Simulation summary

| crystal | case | theory | remark | result |
|---|---|---|---|---|
| Sc_Ga or Sc_In at the In0.5Ga0.5P/GaAs(001) interface | 1.56×10¹⁴ per cm² | DFT (r2SCAN) | - | energy difference ΔE (Ga site in the bulk-like region of In0.5Ga0.5P minus main interfacial site) -0.12 eV |
| La impurity at the Ni site of the NiSi(101)/Si(111) heterointerface | 1.95×10¹⁴ per cm² | DFT (r2SCAN) | another sort of site lies lower; a lone dopant may differ; an idealized interface; this method failed its lab check | ΔE (interface interstitial minus main interface site) 0.02 eV; substitutional site energy on the Ni site at the interface, relative to the main interface site 0.00 eV; energy change on moving the impurity from the main interface site to the Ni site in the second atomic layer of NiSi 0.29 eV; energy difference ΔE (Ni site in the bulk-like region of NiSi minus main interfacial site) 3.84 eV; energy difference ΔE (Si site in the bulk-like region of NiSi minus main interfacial site) 3.21 eV |
| H_i at the SiO2/Si(001) interface (graded interface model) | 1.69×10¹⁴ per cm² | hybrid DFT (HSE06) | another sort of site lies lower; energies inside the oxide are probably several eV too high; a lone dopant may differ; an idealized interface; this method failed its lab check | interstitial energy in the silicon interior with respect to the main interface site 0.56 eV; ΔE (interface interstitial minus main interface site) 0.00 eV; substitutional site energy on the O site at the interface, relative to the main interface site -0.20 eV; energy of the interstitial configuration in the interior of the SiO2 layer, measured from the primary interface site 1.05 eV |
| Ge/Si(001) heterojunction with Na incorporated interstitially at the interface | 1.69×10¹⁴ per cm² | hybrid DFT (HSE06) | - | interstitial energy in the silicon interior with respect to the main interface site 0.28 eV; ΔE (interface interstitial minus main interface site) 0.00 eV; interstitial energy in the germanium interior with respect to the main interface site 0.07 eV |
| B_Si at the Ti3SiC2(0001)/4H-SiC(0001) interface | 3.05×10¹⁴ per cm² | DFT (r2SCAN) | a lone dopant may differ; an idealized interface; this method failed its lab check on Si and Ge | relative energy of the dopant on a bulk-like Si site in 4H-SiC, referenced to the main interface site 1.82 eV; substitutional site energy at Si in the fifth 4H-SiC atomic layer from the interface, measured from the main interface site 1.38 eV; ΔE for Si-site substitution in atomic layer 3 of 4H-SiC, relative to the main interface site 0.98 eV; substitutional site energy at Si in the 4H-SiC atomic layer nearest the interface, measured from the main interface site 0.00 eV; energy difference ΔE (Si site in the bulk-like region of Ti3SiC2 minus main interfacial site) 1.11 eV |
| N_Ge or N_Si at the interface between Si and the Si0.75Ge0.25(001) substrate | 1.66×10¹⁴ per cm² | DFT (r2SCAN) | another sort of site lies lower; the alloy is an ordered stand-in; a nearly equal site gives another shift | energy change on moving the impurity from the main interface site to the Ge site in the second atomic layer of Si0.75Ge0.25 0.04 eV; energy change on moving the impurity from the main interface site to the Si site in the second atomic layer of Si0.75Ge0.25 0.00 eV; energy of the Si-site substitutional defect in the first atomic layer on the Si0.75Ge0.25 side, relative to the primary interface site 0.06 eV; ΔE (interface interstitial minus main interface site) -0.38 eV; energy at the substitutional site in the second Si atomic layer relative to the main interface site 0.14 eV; energy on the substitutional site in the interior of Si relative to the main interface site 0.12 eV |
| Ga_Ge at the TiGe2(010)/Ge(001) interface | 1.24×10¹⁴ per cm² | DFT (r2SCAN) | the contact is strongly strained; an idealized interface; this method failed its lab check | energy on the substitutional site in the interior of Ge relative to the main interface site 0.39 eV; ΔE (substituting for Ge in Ge atomic layer 7, with respect to the main interfacial site) 0.36 eV; energy for Ge-site substitution in the third atomic layer of Ge with respect to the main interfacial site 0.18 eV; energy at the substitutional site in the second Ge atomic layer relative to the main interface site 0.00 eV; energy difference ΔE for Ge-site substitution in the first Ge atomic layer, measured from the main interface site 0.07 eV; energy change on moving the impurity from the main interface site to the Ge site in the second atomic layer of TiGe2 0.03 eV |
| Pd impurity at the W site of the WSi2(110)/Si(111) heterointerface | 1.95×10¹⁴ per cm² | DFT (r2SCAN) | another sort of site lies lower; the contact is strongly strained; an idealized interface; this method failed its lab check | interstitial energy in the silicon interior with respect to the main interface site 0.72 eV; energy of the Si-site substitutional defect in the first atomic layer on the WSi2 side, relative to the primary interface site -1.40 eV; energy change on moving the impurity from the main interface site to the W site in the second atomic layer of WSi2 0.00 eV; energy difference ΔE (W site in the bulk-like region of WSi2 minus main interfacial site) 1.30 eV |
| Na_i at the SiO2/Si(001) interface (graded interface model) | 1.69×10¹⁴ per cm² | DFT (r2SCAN) | energies inside the insulator are largely the cost of charging the slab; a lone dopant may differ; an idealized interface; this method failed its lab check | interstitial energy in the silicon interior with respect to the main interface site 2.64 eV; ΔE (interface interstitial minus main interface site) 0.00 eV; energy of the interstitial configuration in the interior of the SiO2 layer, measured from the primary interface site 1.31 eV |
| P in place of Ge at the interface of GeO2 on Ge(111) | 1.79×10¹⁴ per cm² | DFT (r2SCAN) | energies inside the insulator are largely the cost of charging the slab; an idealized interface; this method failed its lab check | energy on the substitutional site in the interior of Ge relative to the main interface site 1.25 eV; relative energy ΔE (Ge site, Ge atomic layer 6, main interface site = 0) 1.25 eV; energy for Ge-site substitution in the third atomic layer of Ge with respect to the main interfacial site 1.12 eV; energy difference ΔE for Ge-site substitution in the first Ge atomic layer, measured from the main interface site 1.26 eV; substitutional site energy on the Ge site at the interface, relative to the main interface site 0.00 eV; energy difference ΔE (Ge site in the bulk-like region of GeO2 minus main interfacial site) 0.33 eV |
| Ge_Si at the graded SiO2/Si(001) interface | 1.69×10¹⁴ per cm² | hybrid DFT (HSE06) | energies inside the oxide are probably several eV too high; an idealized interface; this method failed its lab check | energy on the substitutional site in the interior of Si relative to the main interface site 0.07 eV; energy at the substitutional site in the second Si atomic layer relative to the main interface site 0.00 eV; energy difference ΔE (Si site in the bulk-like region of SiO2 minus main interfacial site) 3.82 eV |
| Se in place of As at the interface of Au(001) on GaAs(001) | 1.56×10¹⁴ per cm² | hybrid DFT (HSE06) | a lone dopant may differ; an idealized interface; the same calculation in r2SCAN failed its lab check on Si and Ge | energy difference ΔE (As site in the bulk-like region of GaAs minus main interfacial site) 1.01 eV; total energy with the impurity replacing As in the fourth atomic layer of GaAs minus that with it at the main interface site 0.29 eV; energy change on moving the impurity from the main interface site to the As site in the second atomic layer of GaAs 0.00 eV |
| N in place of O at the interface of Au(001) on β-Ga2O3(100) | 2.83×10¹⁴ per cm² | DFT (r2SCAN) | an idealized interface; this method failed its lab check on Si and Ge | substitutional impurity energy on the O site in bulk β-Ga2O3, relative to the main interface site 1.47 eV; E_rel vs. main interface site, impurity substituting for oxygen in the sixth monolayer of β-Ga2O3 1.59 eV; relative energy of the substitutional impurity on the O site in the 5th atomic layer of β-Ga2O3 (main interface site = 0) 1.29 eV; energy of the dopant on an O site in the first atomic layer of beta-Ga2O3, measured from the main interface site 0.00 eV |
| Sc in place of Al or Ga at the interface of Al0.25Ga0.75N on GaN(0001) | 2.85×10¹⁴ per cm² | DFT (r2SCAN) | - | energy difference ΔE (Ga site in the bulk-like region of GaN minus main interfacial site) 0.03 eV; energy on the Ga site in the fifth atomic layer of GaN relative to the main interface site 0.03 eV; solute energy measured from the principal interface site (substitutional for Ga, third GaN atomic plane) 0.03 eV; energy of the Ga-site substitutional defect in the first atomic layer on the GaN side, relative to the primary interface site 0.03 eV; energy change on moving the impurity from the main interface site to the Ga site in the second atomic layer of Al0.25Ga0.75N 0.00 eV; energy difference ΔE (Ga site in the bulk-like region of Al0.25Ga0.75N minus main interfacial site) -0.03 eV |
| Sb_N at the AlN/GaN(0001) interface | 2.85×10¹⁴ per cm² | hybrid DFT (HSE06) | - | energy difference ΔE (N site in the bulk-like region of GaN minus main interfacial site) 0.00 eV; total energy with the impurity replacing N in the fourth atomic layer of GaN minus that with it at the main interface site 0.00 eV; energy change on moving the impurity from the main interface site to the N site in the second atomic layer of GaN 0.00 eV; energy difference ΔE (N site in the bulk-like region of AlN minus main interfacial site) 1.85 eV |
| Se_Ge or Se_Si at the SiO2/Si0.75Ge0.25(001) interface | 1.66×10¹⁴ per cm² | DFT (r2SCAN) | another sort of site lies lower; energies inside the oxide are probably several eV too high; a lone dopant may differ; an idealized interface; this method failed its lab check | energy difference ΔE (Ge site in the bulk-like region of Si0.75Ge0.25 minus main interfacial site) 0.72 eV; energy difference ΔE (Si site in the bulk-like region of Si0.75Ge0.25 minus main interfacial site) 0.81 eV; ΔE (replacing Ge in Si0.75Ge0.25 atomic layer 6, with respect to the main interface site) 0.78 eV; solute energy measured from the principal interface site (substitutional for Si, third Si0.75Ge0.25 atomic plane) 0.14 eV; solute energy measured from the principal interface site (substitutional for Ge, third Si0.75Ge0.25 atomic plane) 0.00 eV; energy change on moving the impurity from the main interface site to the Si site in the second atomic layer of Si0.75Ge0.25 0.11 eV |